Computed values

formula & space group & case & observed & method & result \\
\hline
potassium nickel vanadium bromide K2NiVBr6 & P2_1/c, no. 14 & - & - & r2SCAN+U & D_calc 4.03 g/cm3; signed distance to the hull of all other phases (positive above) 58 meV atom⁻¹ \\
intermetallic UAu2Bi7 & P-3m1, no. 164 & - & - & DFT (r2SCAN) & D_calc 10.57 g/cm3; signed distance to the hull of all other phases (positive above) 35 meV atom⁻¹; E_coh 2.94 eV/atom; electronic DOS g(EF) 0.35 per eV per atom \\
tantalum carbide Ta2C & Pnnm, no. 58 & no spin & Ta2C (P-3m1): density = 14.9 g/cm³ (X-ray density); Ta2C (hexagonal): cohesive energy = 8.58 eV per atom (atomization energy from thermochemical data at 298 K) & DFT-PBE & D_calc 14.87 g/cm3; E_coh 8.62 eV/atom; electronic DOS g(EF) 0.27 per eV per atom \\
nickel cobalt manganese fluoride NiCoMnF6 & Cmmm, no. 65 & - & - & r2SCAN+U & D_calc 4.40 g/cm3; signed distance to the hull of all other phases (positive above) 3 meV atom⁻¹ \\
zinc manganese telluride ZnMn2Te4 & I-4, no. 82 & - & - & DFT (r2SCAN) & D_calc 5.26 g/cm3; signed distance to the hull of all other phases (positive above) 149 meV atom⁻¹; E_coh 2.78 eV/atom; electronic DOS g(EF) 0.38 per eV per atom \\
ErTaO4 & P2/c & - & - & DFT (r2SCAN) & D_calc 9.54 g/cm3; signed distance to the hull of all other phases (positive above) -69 meV atom⁻¹ \\
titanium cadmium boride Ti2CdB2 & P6_3/mmc, no. 194 & - & - & DFT (r2SCAN) & D_calc 5.95 g/cm3; signed distance to the hull of all other phases (positive above) 39 meV atom⁻¹; E_coh 5.24 eV/atom; electronic DOS g(EF) 0.36 per eV per atom \\
HfNF & P4/nmm & - & - & DFT-PBE & D_calc 8.50 g/cm3; signed distance to the hull of all other phases (positive above) 28 meV atom⁻¹; E_coh 6.78 eV/atom \\